Simulation summary

Formula; Space group; Case; Method; Remark; Result
orthorhombic MoTaB; Cmcm; (111) facet; r2SCAN meta-GGA; on (111), with the saddle 0.47 eV below the gas; barrier to splitting gaseous H2O in r2SCAN 0.00 eV
orthorhombic Co2Si; -; (001) facet; r2SCAN meta-GGA; on (001), next to Co; "barrier to splitting gaseous H2O in r2SCAN 0.26 eV; barrier to splitting adsorbed H2O in r2SCAN 0.85 eV; transition-state energy for splitting H2O in r2SCAN 0.261 eV; energy of H2O's fragments side by side in r2SCAN -0.68 eV"
tetragonal Ni5GeSi; P4/mmm; (112) facet; r2SCAN meta-GGA; on (112), next to Ni; "barrier to splitting gaseous H2O in r2SCAN 0.09 eV; barrier to splitting adsorbed H2O in r2SCAN 0.70 eV; transition-state energy for splitting H2O in r2SCAN 0.092 eV; energy of H2O's fragments side by side in r2SCAN -0.97 eV"
orthorhombic GaHf4C2; Cmcm; (130) facet; r2SCAN meta-GGA; on (130), with the saddle 0.81 eV below the gas; barrier to splitting gaseous H2O in r2SCAN 0.00 eV
δ-NiIn; Pm-3m; (211) surface; r2SCAN meta-GGA; on (211), O next to In, H to Ni; "barrier to splitting gaseous H2O in r2SCAN 0.47 eV; barrier to splitting adsorbed H2O in r2SCAN 0.76 eV; transition-state energy for splitting H2O in r2SCAN 0.466 eV; energy of H2O's fragments side by side in r2SCAN -0.05 eV"
orthorhombic Zr2HfN; Cmc2_1; (001) facet; the study of a molecule's splitting in DFT (r2SCAN, on a path from the gas that only a learned potential relaxed); on the second side of (001); barrier to splitting gaseous H2O in r2SCAN 0.00 eV
orthorhombic SnBa2; Pnma; (001) facet; r2SCAN meta-GGA; on (001), with the saddle 0.86 eV below the gas; barrier to splitting gaseous H2O in r2SCAN 0.00 eV
D019 Ir3Mo; -; (0001) facet; r2SCAN meta-GGA; on (0001), with the saddle 0.10 eV below the gas; barrier to splitting gaseous H2O in r2SCAN 0.00 eV
LaMg3Sb3; R-3; (11-23) surface; r2SCAN meta-GGA; on (11−23), with the saddle 0.10 eV below the gas; barrier to splitting gaseous H2O in r2SCAN 0.00 eV
orthorhombic InNi2Th; Pmma; (001) facet; r2SCAN meta-GGA; on (001), with the saddle 0.05 eV below the gas; barrier to splitting gaseous H2O in r2SCAN 0.00 eV
rhombohedral Ti2CN; R-3m; (10-14) facet; r2SCAN meta-GGA; on (10−14), with the saddle 0.15 eV below the gas; barrier to splitting gaseous H2O in r2SCAN 0.00 eV
orthorhombic CoTa2B2; Immm; (112) facet; r2SCAN meta-GGA; on (112), with the saddle 0.70 eV below the gas; barrier to splitting gaseous H2O in r2SCAN 0.00 eV